MEAM (force field) predicts that the face-centered cubic cobalt (110) surface (6.2 Å thin film) has a specific surface energy of 2.1 J/m². When Co (Fm-3m) is measured, the mean surface energy is 2.282 J/m² (high temperature, near melting point).
PET-OMAD-S (machine-learned potential) predicts that the (11-20) surface of Ga2Te3 (space group R-3m) (4.1 Å film) has a specific surface energy of 0.1 J/m².
RPBE gives the zircon-type scandium orthophosphate (110) surface (9.3 Å thin film) (remark: doubtful: it includes the strain energy of another functional's geometry) a specific surface energy of 0.6 J/m².
PET-OMat-S (machine-learned potential) gives the orthorhombic O4TiV (100) surface (space group Cmmm) (6.5 Å thin film) a specific surface energy of 0.2 J/m².
DFT (r2SCAN) predicts that the rhombohedral CoPtSi4 (11-20) surface (space group R-3m) (7.8 Å thin film) (remark: doubtful: it includes the strain energy of another functional's geometry) has a specific surface energy of 1.6 J/m².
DFT (LDA) predicts that the monoclinic GeN2OSi (010) surface (space group Cc) (5.6 Å thin film) has a specific surface energy of 2.1 J/m².
MACE-MPA-0 (machine-learned potential) predicts that the (11-20) surface of MgPtO2 (space group R-3m) (4.5 Å film) has a specific surface energy of 1.0 J/m².
DFT (PBEsol) predicts that the tetragonal Pb4Se5Sn (110) surface (space group I4/mmm) (9.1 Å thin film) (remark: doubtful) has a specific surface energy of 0.2 J/m².
DFT (PBEsol) gives the monoclinic GeSiTi (100) surface (space group C2/c) (4.2 Å thin film) a specific surface energy of 1.6 J/m².
DFT (PBEsol) predicts that the (100) surface of Zn2Sn2GeO8 (space group C2/m) (15.6 Å film) has a specific surface energy of 0.3 J/m².
PET-MAD-S 1.6+D3(BJ) (machine-learned potential) predicts that the tetragonal InN3ScY (110) surface (space group I4mm) (7.1 Å thin film) has a specific surface energy of 1.3 J/m².
PW91 gives the (010) surface of Cu2SnS3 (space group Cc) (17.5 Å film) (remark: doubtful: it includes the strain energy of another functional's geometry) a specific surface energy of 0.5 J/m².
EAM (force field) gives the rhombohedral Fe3Ni2 (0001) surface (space group R-3m) (12.1 Å thin film) a specific surface energy of 1.9 J/m².
revPBE predicts that the monoclinic lithium metatitanate (010) surface (space group C2/c) (4.3 Å thin film) (remark: doubtful: it includes the strain energy of another functional's geometry) has a specific surface energy of 2.0 J/m².
DFT (r2SCAN) gives the tetragonal Al2NbNi (100) surface (space group I-4m2) (5.7 Å thin film) (remark: doubtful: it includes the strain energy of another functional's geometry) a specific surface energy of 2.0 J/m².
PET-OMat-S (machine-learned potential) predicts that the tetragonal LuN2Y (110) surface (space group P4/mmm) (7.1 Å thin film) has a specific surface energy of 1.1 J/m².
DFT (PBE) predicts that the rhombohedral Ga2GeTe (11-20) surface (space group R3m) (4.2 Å thin film) (remark: doubtful: it includes the strain energy of another functional's geometry) has a specific surface energy of 0.3 J/m².
DFT (LDA) gives the tetragonal ordered Sc0.75Al0.25N (100) surface (space group I4/mmm) (11.0 Å thin film) (remark: doubtful: it includes the strain energy of another functional's geometry) a specific surface energy of 1.4 J/m².
WC gives the rock-salt indium(III) nitride (001) surface (space group Fm-3m) (14.0 Å thin film) (remark: doubtful: it includes the strain energy of another functional's geometry) a specific surface energy of 0.9 J/m².
DFT (r2SCAN) gives the hexagonal S2ScTl (11-20) surface (space group P6_3/mmc) (9.3 Å thin film) a specific surface energy of 0.6 J/m².
MACE-MPA-0 (machine-learned potential) predicts that the (100) surface of orthorhombic ZnGeN2 (space group Pna21) (10.8 Å film) has a specific surface energy of 1.5 J/m².
PBE+D3(BJ) gives the monoclinic ordered Mg0.25Cd0.25Zn0.5O (010) surface (space group Cm) (6.6 Å thin film) (remark: doubtful: it includes the strain energy of another functional's geometry) a specific surface energy of 1.3 J/m².
DFT (PBE) gives the alpha-molybdenum disilicide (001) surface (3.9 Å thin film) a specific surface energy of 2.3 J/m².
DFT (PBE) gives the trigonal AlAs3Ga2In3P3 (10-10) surface (space group P31m) (6.2 Å thin film) a specific surface energy of 0.4 J/m².